DFT results

Q: What does ωB97M-V/SMD//B3LYP-D4 give for the aqueous cleavage of the B-O bond of [B(OH)3-OSiH3]⁻ (a cluster model of borosilicate glass) by HF with H3O⁺ (3 further explicit waters, etchant at 1 mol/L, its parts already together, dissociative path) (remark: this method missed its lab check)?
A: The gas-phase electronic part of the Gibbs energy barrier at 25 °C is 47.5 kJ/mol, the continuum solvation part of the Gibbs energy barrier at 25 °C is -23.8 kJ/mol, the zero-point part of the Gibbs energy barrier at 25 °C is 0.5 kJ/mol, the thermal enthalpy part of the Gibbs energy barrier at 25 °C is -4.1 kJ/mol and the entropic (-TΔS) part of the Gibbs energy barrier at 25 °C is 10.1 kJ/mol.

Task: estimate the detailed balance with unit sticking on r²SCAN+rVV10//rev-vdW-DF2 result for CHCNH2 adsorbed on Co(0001) (remark: the same calculation in rev-vdW-DF2 missed its lab check on binding energies).
Answer: log10 of the desorption rate constant in s⁻¹ (200 °C) -16.8, log10 of the desorption rate constant in s⁻¹ (300 °C) -10.8 and log10 of the desorption rate constant in s⁻¹ (400 °C) -6.6

Task: estimate the r²SCAN+rVV10 result for the reaction Si-F + HCl → Si-Cl + HF of one molecule with one Si-F bond in amorphous silicon oxyfluoride (SiOF) whose F atomic fraction is 7% (represented by Si₃₆F₈O₆₈) (single 1.58 Å bond chosen as typical, d(Si–F) = 1.58 Å and d(Si–O) = 1.60, 1.60, 1.63 Å at the attacked Si, leaving F coordinated to 1 Si) (remark: this method missed its lab check on reaction energies; the glass is a bond-switching model).
Answer: free energy of reaction (each gas at 1 bar, with the by-product removed to the gas, 25 °C) 0.66 eV, free energy of reaction (each gas at 1 bar, with the by-product removed to the gas, 400 °C) 0.66 eV and free energy of reaction (each gas at 1 bar, with the by-product removed to the gas, 900 °C) 0.67 eV

Q: What does CCSD(T)//ωB97X-D3(BJ) give for the reaction SiH₃I(g) + SiH₄(g) → Si₂H₆(g) + HI(g) (remark: not checked against measurements; its basis overbinds saddles with such heavy atoms, so the barrier is probably too low)?
A: The activation enthalpy at 298 K (from separated reactants, singlet path) is 221.2 kJ/mol.

Task: estimate the PBEsol ΔSCF on HSE06 geometries result for an N atom (bonded to 4 Ga at 1.94 to 1.96 Å; 6.2 Å into the GaN from the interface) in a stack of SiO₂-covered GaN(1-100) (remark: atoms' shifts narrowly missed their lab check; one small model of the interface).
Answer: core-level N 1s binding-energy shift (relative to the mean line inside the GaN) -0.01 eV, initial-state part of the N 1s shift (relative to the mean line inside the GaN) -0.01 eV and final-state (screening) part of the N 1s shift (relative to the mean line inside the GaN) 0.00 eV

Task: estimate the ωB97M-V//r²SCAN+rVV10 result for adsorbed SiBr₄ on amorphous Al₂O₃ at an OH coverage of 7.2 groups per nm² (associative (non-dissociative) adsorption at 0.90 nm⁻²) (remark: not checked against measurements; one small patch, and a learned potential made the glass; the surface is metastable, as it has a lower form; at best metastable, as a reacted form is lower in r2SCAN+rVV10).
Answer: adsorption energy (negative if bound) -1.01 eV

Q: What does r²SCAN with semicore states give for an O atom (bonded to 3 In at 2.03 to 2.21 Å) in amorphous In-Ga oxide (In:Ga = 3:1) (defect-free, quenched sample 3) (remark: such values missed their lab check; a learned potential made the glass)?
A: The quadrupole coupling C_Q of ¹⁷O is 4.36 MHz.

Q: What does DFT (r2SCAN) give for an In atom (with a share of the trapped electrons; neighbours O at 2.08, 2.18, 2.20 and 2.32 Å; nearest metal Zn at 3.10 Å; 3.29 Å from the defect) at an O vacancy holding one H (charge -1; as H on metal; the missing O was bonded to 4 Zn; nearest metals Zn at 1.9 Å, Zn at 2.1 Å, Zn at 2.1 Å, Zn at 2.8 Å and Zn at 3.0 Å) in amorphous In-Ga-Zn oxide (In:Ga:Zn = 1:1:4) (remark: such values missed their lab check, which had only other elements; a learned potential made the glass; it may ionize in a larger cell; metals trap two of the electrons, and in HSE06 such forms are almost never as stable as charge +1)?
A: The quadrupole coupling C_Q of ¹¹⁵In is -250 MHz and the field-gradient asymmetry η is 0.38.